First-principles data

Within vdW-DF-cx, a (100)-oriented NiTiBaAs$_{2}$ surface in I$\bar{4}$m2, tetragonal (6.0 Å film) is found to have a workfunction of 3.28 eV. A (001)-oriented slab of AuYSi (about 12 Å thick (on the ordered crystal's own axes)) was studied in HSE06 hybrid DFT, where its workfunction equals 3.06 eV. a (101)-oriented RhIrTi$_{4}$ surface in P4/mmm, tetragonal (8.7 Å film) was studied in optB88-vdW, where its workfunction equals 2.89 eV. The (110) surface of Mg3Y2 in P4/mmm (7.9 Å film) was studied in r2SCAN meta-GGA, where its workfunction equals 3.66 eV. Within DFT-LDA, a (11$\bar{2}$0)-oriented AlGa$_{2}$Ni$_{3}$ surface in P$\bar{3}$m1, trigonal (8.1 Å film) is found to have a workfunction of 4.91 eV. A (0001)-oriented slab of Co$_{3}$Fe$_{2}$ (about 10 Å thick ({111} on the underlying cubic axes), with Ni for the outermost Fe) was studied in DFT (PBEsol), where its workfunction equals 5.08 eV. a (010)-oriented FeCa$_{3}$N$_{3}$ surface in Cmcm, orthorhombic (9.9 Å film) was studied in DFT (PBEsol), where its workfunction equals 2.09 eV. A (100)-oriented slab of chromium phosphide (CrP) (about 9 Å thick, with Mo for the outermost Cr) was studied in r2SCAN meta-GGA, where its workfunction equals 4.81 eV. Within r2SCAN meta-GGA, a (101)-oriented ZnRh$_{5}$Mo$_{4}$ surface in P4/mmm, tetragonal (5.4 Å film) is found to have a workfunction of 4.20 eV. Within PBEsol+D3(BJ), a (100)-oriented Mg$_{5}$Sb surface in Cmmm, orthorhombic (6.6 Å film) is found to have a workfunction of 3.86 eV. Within HSE06 hybrid DFT, a (110)-oriented Ni$_{3}$Y$_{2}$ surface in Cmce, orthorhombic (4.4 Å film) is found to have a workfunction of 3.10 eV. a (110)-oriented La$_{2}$MgCa surface in P4mm, tetragonal (10.4 Å film) was studied in DFT-LDA, where its workfunction equals 2.96 eV.